First-principles data

tetragonal MgCoB (P4/nmm)
functional: DFT-PBEsol
heat of formation: -0.25 eV atom⁻¹

orthorhombic RbKNaTiOF5 (Imm2)
functional: SCAN
remark: doubtful: it includes the strain energy of another functional's geometry
heat of formation: -3.33 eV atom⁻¹

orthorhombic Ga4AlP4Sb (Imm2)
functional: DFT (r2SCAN)
heat of formation: -0.45 eV atom⁻¹

Hf2Ga (I4/mmm)
functional: PET-OMAD-S (machine-learned potential)
heat of formation: -0.33 eV atom⁻¹

trigonal Ta3Nb3CN2 (P3m1)
functional: DFT (r2SCAN)
heat of formation: -0.85 eV atom⁻¹

tetragonal Ba2AuSb (P4/mmm)
functional: AM05
heat of formation: -0.89 eV atom⁻¹

trigonal KLiHgF6 (P312)
functional: hybrid DFT (HSE06)
heat of formation: -1.69 eV atom⁻¹

monoclinic InSb3Se3Te3 (Pm)
functional: r²SCAN+rVV10
heat of formation: -0.27 eV atom⁻¹

monoclinic Mg8SeSTe6 (Pm)
functional: SCAN+rVV10
heat of formation: -1.10 eV atom⁻¹

Cd3MgS3Te (P3m1)
functional: DFT (LDA)
remark: doubtful: it includes the strain energy of another functional's geometry
heat of formation: -0.75 eV atom⁻¹

MgCd2CoO4 (R3m)
functional: DFT-PBEsol
remark: not the ground state
heat of formation: -1.25 eV atom⁻¹

monoclinic Cs3KRb2Au3Cl3 (Cm)
functional: MS-B86bl
remark: doubtful: it includes the strain energy of another functional's geometry
heat of formation: -1.05 eV atom⁻¹

orthorhombic Ca2Ru4Ge2AsP (Amm2)
functional: DFT (r2SCAN)
heat of formation: -0.75 eV atom⁻¹

In4Al4P3As5 (Cm)
functional: DFT (r2SCAN)
heat of formation: -0.52 eV atom⁻¹

tetragonal Lu3RhNi2 (P4/mmm)
functional: AM05
remark: doubtful: it includes the strain energy of another functional's geometry
heat of formation: -0.56 eV atom⁻¹

hexagonal Zr3Bi (P6_3/mmc)
functional: DFT (r2SCAN)
heat of formation: -0.23 eV atom⁻¹

tetragonal MgZr2Sn (P4/mmm)
functional: PET-MAD-S 1.6 (machine-learned potential)
heat of formation: -0.37 eV atom⁻¹

tetragonal BaNi2P4
functional: DFT (r2SCAN)
heat of formation: -0.76 eV atom⁻¹

orthorhombic Cu3In4 (Cmmm)
functional: DFT (r2SCAN)
heat of formation: 0.05 eV atom⁻¹

cubic NaMoIn2F6 (Fm-3m)
functional: hybrid DFT (HSE06)
heat of formation: -2.26 eV atom⁻¹

tetragonal Ti4CuGa (I422)
functional: TM
remark: doubtful: it includes the strain energy of another functional's geometry
heat of formation: -0.18 eV atom⁻¹

Hf2AlN (R-3m)
functional: MS-B86bl
heat of formation: -0.99 eV atom⁻¹

orthorhombic Pb3SnTe4 (Cmmm)
functional: DFT (LDA)
remark: doubtful: it includes the strain energy of another functional's geometry
heat of formation: -0.33 eV atom⁻¹

rhombohedral Pb3Ge4S3Se4 (R3m)
functional: DFT (r2SCAN)
heat of formation: -0.35 eV atom⁻¹